Computed values

* C1 Mn2 Ru1 Zn1 in No. 123: vdW-DF2 (remark: not the ground state) magnetization M 1.18 Bohr magnetons per atom
* As1 Fe1 in No. 194: DFT (PBEsol) (remark: not the ground state) magnetization M 0.42 Bohr magnetons per atom